PBEsol predicts that CaSO4 (space group Pmn21) has a softest optical mode frequency at q = 0 (negative if unstable) of 89.35 cm^-1.

r2SCAN predicts that beta-SrBr₂ (space group Fm-3m) has a softest optical mode frequency at q = 0 (negative if unstable) of 104.8 cm^-1, an average lattice thermal conductivity at 300 K of 1.518 W/m·K and a κl,avg (300 K, no isotope scattering) of 1.520 W/m·K.

rVV10 predicts that 1T-MnSe₂ (+0.75% biaxial strain in the (0001) plane) has a softest optical mode frequency at q = 0 (negative if unstable) of 134.3 cm^-1.

r²SCAN+D3(BJ) gives Au2 S3 Si1 (space group Cmc2₁) a softest optical mode frequency at q = 0 (negative if unstable) of 36.28 cm^-1.

PBEsol predicts that Hg1 Mg3 Mn2 S6 (space group P3m1) (remark: not the ground state) has a softest optical mode frequency at q = 0 (negative if unstable) of 24.33 cm^-1.

PBEsol predicts that Sc1 Zr5 (space group P-62m) has a softest optical mode frequency at q = 0 (negative if unstable) of 90.39 cm^-1.

PBEsol gives ordered MgS₀.₂₅Se₀.₇₅ (space group Pm-3m) (+1.6% uniaxial strain along [110]) a softest optical mode frequency at q = 0 (negative if unstable) of 78.36 cm^-1.

PET-OMAD-S (machine-learned potential) gives B6 Sc2 W1 (space group P6/mmm) a softest optical mode frequency at q = 0 (negative if unstable) of 210.5 cm^-1.

PET-OMat-S (machine-learned potential) predicts that Al1 Mn1 Os1 (space group P4/nmm) (+2% uniaxial strain along [100], other dimensions held) has a softest optical mode frequency at q = 0 (negative if unstable) of 106.8 cm^-1.

BEEF-vdW gives Li1 Pd1 Si1 Y1 (space group F-43m) a softest optical mode frequency at q = 0 (negative if unstable) of 155.4 cm^-1.

PET-OMat-S (machine-learned potential) predicts that Cu4 Mn1 Se4 (space group I-42m) has a softest optical mode frequency at q = 0 (negative if unstable) of 63.13 cm^-1.

PBEsol gives Ba1 F6 Ta2 (space group P-31m) a softest optical mode frequency at q = 0 (negative if unstable) of 83.61 cm^-1.

In experiments on unstrained Si (diamond cubic, Fd-3m), the thermal conductivity is 150 W/(m K) (300 K). In experiments on unstrained Si (diamond, Fd-3m), the thermal conductivity is 1.57 W/(cm K) and the thermal conductivity is 1.5 W/(cm K). r2SCAN predicts that lonsdaleite Si (+1.5% biaxial strain in the (0001) plane) has a softest optical mode frequency at q = 0 (negative if unstable) of 110.4 cm^-1, an average lattice thermal conductivity at 300 K of 119.6 W/m·K, a κL (⊥ c, 300 K) of 124.6 W/m·K, a phonon thermal conductivity along the c-axis at 300 K of 109.5 W/m·K and a κl,avg (300 K, no isotope scattering) of 127.9 W/m·K.

PBEsol gives N6 Ta4 V1 Zr1 (space group P-6) a softest optical mode frequency at q = 0 (negative if unstable) of 148.7 cm^-1, a phonon contribution to the basal-plane electrical resistivity at 300 K of 22.04 micro-ohm cm, a phonon contribution to the c-axis resistivity at 300 K of 18.12 micro-ohm cm, an e-ph coupling constant of 0.234 and an electronic MFP λe (T = 300 K) of 14.41 nm.

r2SCAN predicts that Al1 Mn3 (space group Fm-3m) (remark: not the ground state; doubtful) has a softest optical mode frequency at q = 0 (negative if unstable) of 210.7 cm^-1.

SG4 predicts that As1 B2 N1 (space group P-4m2) (at 4 GPa) has a softest optical mode frequency at q = 0 (negative if unstable) of 294.0 cm^-1.